Computed values

[HSE06 at r2SCAN's lattice] low quartz (O2Si), defect pair of interstitial H and substitutional Zr on the Si site, charge -1, C1 symmetry, local vibrational mode: the highest of 4, mainly a stretch of Zr-H: vibrational wavenumber in the harmonic approximation using a cell with 72 sites and a single k point = 1609 1/cm
[r2SCAN+rVV10] clean Si(001)-2×1, band of the bend of SiH bonded to three Si (2 modes per cell) at the reacting site after the step SiH3CH3(g) → SiH2CH3* + H* (at the two atoms of one dimer (bare Si and bare Si)), 2.4 nm² cell (remark: the product may have lower forms): intensity-weighted mean harmonic frequency = 619 1/cm, harmonic frequency of the deuterated isotopologue (D replacing H) = 465 1/cm